Computed values

AM05 run on MgHfBi in I4/mmm finished: density of electronic states g(E) within roughly 0.4 eV on either side of the Fermi level = 0.460 states/eV per atom
vdW-DF-cx run on VPt₃S₈ in P3̄m1, substitutional Nb impurity at the Pt site (Nb_Pt) (site 1 of 2), on 1 of 9 sublattice sites finished: density of electronic states g(E) within roughly 0.4 eV on either side of the Fermi level = 0.445 states/eV per atom, highest spin magnetic moment among all atomic sites = 1.174 Bohr magnetons
r2SCAN+SOC run on Hf₃SnN₂ in P6₃/mmc, neutral Hf vacancy defect (Vac_Hf) (3-fold site), supercell size: 36 atoms, reference: pure elements (remark: doubtful: it includes the strain energy of another functional's geometry) finished: ΔE_f = 1.99 eV
DFT (LDA) run on W₂Co₃CuNi₂ in C2 finished: density of electronic states g(E) within roughly 0.4 eV on either side of the Fermi level = 0.713 states/eV per atom
DFT-HSE06 run on YScCSe in R3m, (112̄0) surface, t_film = 8.9 Å finished: ⟨d_NN⟩ = 2.340 Å, film thickness (nucleus to nucleus) = 8.261 Å, shortest interatomic contact = 2.163 Å
DFT-PBEsol run on GaAlS₂Se in Cm, (010) surface, t_film = 7.5 Å finished: VBM depth below vacuum = 6.01 eV
DFT-HSE06 run on TlInF3 in C2/m, (010) surface, 6.5 Å film finished: EA = 3.06 eV
DFT-r2SCAN run on Ir4Bi4Te3S in R3 finished: mixing energy relative to IrBiTe and IrBiS in the P213 structure = 41.87 meV/atom